Simulation summary

DFT-r2SCAN run on Au1 F4 Sr1 (I4/mcm) finished: principal component of the electric field gradient at the gold site = -2.41 ×10²¹ V/m², Au-site field-gradient asymmetry parameter = 0.48
DFT-r2SCAN run on Al2 Co1 Ga1 Ir2 Ti3 (Amm2) finished: principal component of the electric field gradient at the iridium site = 21.7 ×10²¹ V/m², Ir-site field-gradient asymmetry parameter = 0.19
DFT-r2SCAN run on Cr1 Mn1 Ru1 Si1 (I-4m2) finished: principal component of the electric field gradient at the silicon site = -0.22 ×10²¹ V/m², Si-site field-gradient asymmetry parameter = 0.00
DFT-r2SCAN run on Ga2 Pt1 Rh1 Sr1 (I-4m2) finished: principal component of the electric field gradient at the platinum site = 8.80 ×10²¹ V/m², Pt-site field-gradient asymmetry parameter = 0.00
r2SCAN+rVV10 run on IrIn6Sb2 (P-62m) finished: principal component of the electric field gradient at the iridium site = 7.25 ×10²¹ V/m², Ir-site field-gradient asymmetry parameter = 0.00, modulus of the iridium nuclear quadrupole coupling e²Qq/h = 143 MHz, maximum iridium nuclear quadrupole resonance (NQR) frequency = 71.6 MHz
DFT-r2SCAN run on Ir1 Mo1 Nb2 (P4/mmm) finished: principal component of the electric field gradient at the iridium site = 20.3 ×10²¹ V/m², Ir-site field-gradient asymmetry parameter = 0.00, modulus of the iridium nuclear quadrupole coupling e²Qq/h = 401 MHz, maximum iridium nuclear quadrupole resonance (NQR) frequency = 200 MHz
DFT-r2SCAN run on Ga1 Ir2 Li6 (R-3m) finished: principal component of the electric field gradient at the iridium site = -7.16 ×10²¹ V/m², Ir-site field-gradient asymmetry parameter = 0.00
DFT-r2SCAN run on Ir1 Ni2 Zn8 (Cmmm) finished: principal component of the electric field gradient at the iridium site = 16.3 ×10²¹ V/m², Ir-site field-gradient asymmetry parameter = 0.85
DFT-r2SCAN run on Ga1 Ir1 Pt1 Ti1 (I-4m2) finished: principal component of the electric field gradient at the iridium site = -4.30 ×10²¹ V/m², Ir-site field-gradient asymmetry parameter = 0.00
DFT-r2SCAN run on Pt1 Sc2 Zn1 (P4/mmm) finished: principal component of the electric field gradient at the platinum site = -11.3 ×10²¹ V/m², Pt-site field-gradient asymmetry parameter = 0.00
DFT-r2SCAN run on Ga3 Ni2 Pt3 (P63/mcm) finished: principal component of the electric field gradient at the platinum site = 2.76 ×10²¹ V/m², Pt-site field-gradient asymmetry parameter = 0.26
DFT-r2SCAN run on Au2 Ba6 O1 Rh1 (P21/c) finished: principal component of the electric field gradient at the gold site = 8.39 ×10²¹ V/m², Au-site field-gradient asymmetry parameter = 0.63, modulus of the gold nuclear quadrupole coupling e²Qq/h = 111 MHz, maximum gold nuclear quadrupole resonance (NQR) frequency = 59.0 MHz
DFT-r2SCAN run on Ag1 Ir1 Sr3 (C2/m) finished: principal component of the electric field gradient at the iridium site = 4.48 ×10²¹ V/m², Ir-site field-gradient asymmetry parameter = 0.66, modulus of the iridium nuclear quadrupole coupling e²Qq/h = 88.4 MHz, maximum iridium nuclear quadrupole resonance (NQR) frequency = 47.4 MHz
DFT-r2SCAN run on Au1 Nd2 O1 P2 (C2/m) finished: principal component of the electric field gradient at the gold site = 55.7 ×10²¹ V/m², Au-site field-gradient asymmetry parameter = 0.32, modulus of the gold nuclear quadrupole coupling e²Qq/h = 736 MHz, maximum gold nuclear quadrupole resonance (NQR) frequency = 374 MHz
DFT-r2SCAN run on Cu1 Mg8 Pt2 (C2/m) finished: principal component of the electric field gradient at the platinum site = 6.10 ×10²¹ V/m², Pt-site field-gradient asymmetry parameter = 0.08
DFT-r2SCAN run on Au1 Cu2 Pt8 (C2/m) finished: principal component of the electric field gradient at the gold site = -2.59 ×10²¹ V/m², Au-site field-gradient asymmetry parameter = 0.10
DFT-r2SCAN run on Ba1 Ir1 Sr4 (C2/m) finished: principal component of the electric field gradient at the barium site = 1.73 ×10²¹ V/m², Ba-site field-gradient asymmetry parameter = 0.02, modulus of the barium nuclear quadrupole coupling e²Qq/h = 9.85 MHz, maximum barium nuclear quadrupole resonance (NQR) frequency = 4.93 MHz, principal component of the electric field gradient at the iridium site = -11.2 ×10²¹ V/m², Ir-site field-gradient asymmetry parameter = 0.26
DFT-r2SCAN run on Ge2 Ir1 Mn1 Sr1 (I-4m2) finished: principal component of the electric field gradient at the iridium site = 3.33 ×10²¹ V/m², Ir-site field-gradient asymmetry parameter = 0.72, modulus of the iridium nuclear quadrupole coupling e²Qq/h = 65.7 MHz, maximum iridium nuclear quadrupole resonance (NQR) frequency = 35.6 MHz
DFT-r2SCAN run on Au1 Hf1 Pd1 Zr1 (P4mm) finished: principal component of the electric field gradient at the hafnium site = 10.5 ×10²¹ V/m², modulus of the hafnium nuclear quadrupole coupling e²Qq/h = 854 MHz, maximum hafnium nuclear quadrupole resonance (NQR) frequency = 183 MHz
r2SCAN+rVV10 run on As1 Ba2 (Cmce) finished: principal component of the electric field gradient at the barium site = 0.99 ×10²¹ V/m², Ba-site field-gradient asymmetry parameter = 0.03, modulus of the barium nuclear quadrupole coupling e²Qq/h = 5.63 MHz, maximum barium nuclear quadrupole resonance (NQR) frequency = 2.82 MHz, principal component of the electric field gradient at the arsenic site = 2.71 ×10²¹ V/m², As-site field-gradient asymmetry parameter = 0.06
DFT-r2SCAN run on Au1 Ni2 Pd6 (C2/m) finished: principal component of the electric field gradient at the nickel site = 2.36 ×10²¹ V/m², Ni-site field-gradient asymmetry parameter = 0.02, modulus of the nickel nuclear quadrupole coupling e²Qq/h = 9.24 MHz, maximum nickel nuclear quadrupole resonance (NQR) frequency = 4.62 MHz, principal component of the electric field gradient at the gold site = 2.65 ×10²¹ V/m², Au-site field-gradient asymmetry parameter = 0.58
DFT-r2SCAN run on Ag2 La5 Sb1 (I4/mcm) finished: principal component of the electric field gradient at the silver site = -4.21 ×10²¹ V/m², Ag-site field-gradient asymmetry parameter = 0.55, principal component of the electric field gradient at the antimony site = -9.57 ×10²¹ V/m², Sb-site field-gradient asymmetry parameter = 0.00, modulus of the antimony nuclear quadrupole coupling e²Qq/h = 126 MHz, maximum antimony nuclear quadrupole resonance (NQR) frequency = 37.7 MHz
r2SCAN+rVV10 run on Ce2 Hg1 K3 S6 (C2/m) finished: principal component of the electric field gradient at the mercury site = -32.0 ×10²¹ V/m², Hg-site field-gradient asymmetry parameter = 0.22, modulus of the mercury nuclear quadrupole coupling e²Qq/h = 300 MHz, maximum mercury nuclear quadrupole resonance (NQR) frequency = 151 MHz
r2SCAN+rVV10 run on Au1 Rb2 S4 V1 (Fddd) finished: principal component of the electric field gradient at the gold site = -14.5 ×10²¹ V/m², Au-site field-gradient asymmetry parameter = 0.12
DFT-r2SCAN run on α-mercury(II) chromate finished: principal component of the electric field gradient at the mercury site = -35.0 ×10²¹ V/m², Hg-site field-gradient asymmetry parameter = 0.32, modulus of the mercury nuclear quadrupole coupling e²Qq/h = 328 MHz, maximum mercury nuclear quadrupole resonance (NQR) frequency = 167 MHz
DFT-r2SCAN run on Pd4 Pt4 V1 (I4/mmm) finished: principal component of the electric field gradient at the platinum site = -8.24 ×10²¹ V/m², Pt-site field-gradient asymmetry parameter = 0.16
DFT-r2SCAN run on MgWPt6 (Fm-3m) finished: principal component of the electric field gradient at the platinum site = -7.60 ×10²¹ V/m², Pt-site field-gradient asymmetry parameter = 0.40
DFT-r2SCAN run on K1 O8 Os1 P2 (R-3) finished: principal component of the electric field gradient at the osmium site = -4.52 ×10²¹ V/m², Os-site field-gradient asymmetry parameter = 0.30
DFT-r2SCAN run on Ge3 La2 Pt1 (Fmmm) finished: principal component of the electric field gradient at the platinum site = 17.9 ×10²¹ V/m², Pt-site field-gradient asymmetry parameter = 0.01
DFT-r2SCAN run on BaScMgPt2 (I-4m2) finished: principal component of the electric field gradient at the platinum site = -24.2 ×10²¹ V/m², Pt-site field-gradient asymmetry parameter = 0.65
DFT-r2SCAN run on In2 La8 Pt1 (C2/m) finished: principal component of the electric field gradient at the platinum site = 28.1 ×10²¹ V/m², Pt-site field-gradient asymmetry parameter = 0.52
r2SCAN+U+rVV10 run on Au2 Br6 V1 (C2/c) finished: principal component of the electric field gradient at the gold site = -28.6 ×10²¹ V/m², Au-site field-gradient asymmetry parameter = 0.34, modulus of the gold nuclear quadrupole coupling e²Qq/h = 378 MHz, maximum gold nuclear quadrupole resonance (NQR) frequency = 193 MHz